r2SCAN run on slab of Si(111) (surface site fractions ⅔ Sb and ⅓ H, lattice strain +1.4%) finished: ionisation potential I_p = 4.98 eV, electron affinity energy = 4.32 eV
DFT-HSE06 run on ⅔ H + ⅓ SH on Si(111) at −2.3% strain finished: ionisation potential I_p = 5.03 eV, electron affinity energy = 4.17 eV
r2SCAN run on H/Ge(111) finished: ionisation potential I_p = 4.34 eV, electron affinity energy = 3.98 eV
DFT-HSE06 run on 1:1:1 Cl/F/H-terminated diamond (111) surface finished: ionisation potential I_p = 6.74 eV, electron affinity energy = 1.43 eV